Simulation summary

Q: What does r²SCAN give for FeCu2Al4 [I4/mmm]?
A: The shear modulus of elasticity is 75 GPa and the elastic modulus (E) is 186 GPa.

Task: estimate the r²SCAN result for RaSrTa4N8 [P-31m].
Answer: formation energy per atom -1.34 eV per atom

Task: estimate the r²SCAN result for the TbNiGe<sub>3</sub>(131) surface [Cmmm].
Answer: r2SCAN-calculated energy of nondissociative adsorption of CH<sub>4</sub> -0.21 eV

Task: estimate the r²SCAN result for the (100) surface of Ba16Cu32O31Se [Imm2] (remark: may be polar).
Answer: specific surface energy 0.80 J/m^2

Task: estimate the r²SCAN result for CaCu5-type GdFe<sub>5</sub>.
Answer: magnetic moment per atom 0.85 μB/atom
Experiment gives it a saturation moment per atom of 0.833 μB (hexagonal).

Q: What does r2SCAN+U give for MgRu<sub>2</sub>O<sub>6</sub> [P4<sub>2</sub>/mnm]?
A: The magnetic moment per atom is 0.00 μB/atom.

Task: estimate the r²SCAN result for Mn<sub>2</sub>CoGe [Imm2].
Answer: shear modulus of elasticity 44 GPa and elastic modulus (E) 117 GPa

Q: What does r2SCAN+U+rVV10 give for ZnMnTeO<sub>6</sub> [P312]?
A: The bulk elastic modulus is 158 GPa.

Task: estimate the r²SCAN result for V<sub>5</sub>Sn [Cmmm].
Answer: magnetic moment per atom 0.00 μB/atom

Q: What does the study of doping limits (r2SCAN, against HSE06's band edges) give for Y<sub>3</sub>AlO<sub>6</sub> [R-3]?
A: The p-type dopability limit above the valence band edge is 0.83 eV and the n-type doping limit below the conduction band minimum is 0.59 eV.

Q: What does r2SCAN+U give for Sr<sub>2</sub>CoNbO<sub>6</sub> [Fm-3m]?
A: The cell volume per atom is 11.7 Å^3/atom.

Q: What does r²SCAN give for Y3RhGa3 [Cmcm]?
A: The shear modulus of elasticity is 36 GPa and the elastic modulus (E) is 95 GPa.

Task: estimate the r²SCAN result for Ho5TeS4 [R-3m] (remark: 4f moments left out).
Answer: magnetic moment per atom 0.00 μB/atom

Task: estimate the LDA result for HfTaAlC [P-6m2].
Answer: magnetic moment per atom 0.00 μB/atom

Task: estimate the r2SCAN, against HSE06's band edges result for P at the S position (PS) in orthorhombic AgInS<sub>2</sub>.
Answer: donor ionization energy 1.49 eV, depth of the deepest CTL from the closest band edge 0.58 eV and dopant acceptor ionization energy E<sub>A</sub> − E<sub>V</sub> 1.03 eV

Q: What does r²SCAN give for the (10-12) surface of Ti3NbAl2 [P-3m1]?
A: The specific surface energy is 2.11 J/m^2.

Q: What does r²SCAN give for the BaBi<sub>2</sub>Ta<sub>2</sub>O<sub>9</sub>(110) surface [Cmc2<sub>1</sub>]?
A: The specific surface energy is 0.95 J/m^2.

Task: estimate the r²SCAN result for the (110) surface of Co2FeGa [Fm-3m].
Answer: r2SCAN-calculated energy of nondissociative adsorption of NH<sub>3</sub> -0.67 eV

Task: estimate the r²SCAN result for F at an interstitial site (F<sub>i</sub>) in Hf<sub>4</sub>SiN<sub>3</sub> [P6<sub>3</sub>/mmc] (remark: with the framework broken).
Answer: E<sub>b</sub> of one added F atom 3.05 eV

Task: estimate the r²SCAN result for the cubic SrZrO<sub>3</sub>(210) surface [Pm-3m].
Answer: specific surface energy 1.34 J/m^2

Q: What does r²SCAN give for the Na<sub>3</sub>OBr(210) surface [Pm-3m]?
A: The specific surface energy is 0.60 J/m^2.

Q: What does r²SCAN give for the SrCaAl<sub>4</sub>(211) surface [F-43m]?
A: The specific surface energy is 0.93 J/m^2.

Q: What does r²SCAN give for Ag4SnSe5 [P1]?
A: The cell volume per atom is 27.1 Å^3/atom.

Q: What does HSEsol give for TiAl31Bi16Sb16 [C2]?
A: The calculated band gap is 1.29 eV.